{"formula": "a-SiO2 terminated by OH at an areal density of 4.1 nm⁻²", "case": "band of the rock of CH3 bonded to N (the 3rd highest in wavenumber of 4 such; one mode per cell) at the reacting site after the step O-H* + O-Hf(C5H5)(NMe2)2* → (O)2Hf(C5H5)(NMe2)* + HNMe2 (earlier: HfCp(NMe2)3 binds at O-H and loses NMe2 as HNMe2), 1.5 nm² supercell", "xc": "PBEsol", "remark": "not checked against measurements; one small patch, and a learned potential made the glass; the product may have lower forms; rough, from few k-points", "IR intensity per cell summed over both in-plane directions [km/mol]": 0.3}
{"formula": "H-saturated Si(100)-2×1 (two H per dimer, one on each Si)", "case": "band of the antisymmetric deformation of CH3 bonded to O (3 modes per cell) at the reacting site after the step Si-H* + Si(nPr)(OMe)3 → Si-Si(nPr)(OMe)2* + MeOH, 1.2 nm² supercell", "xc": "PBEsol", "remark": "not checked against measurements; the product may have lower forms; rough, from few k-points", "IR intensity per cell summed over both in-plane directions [km/mol]": 11}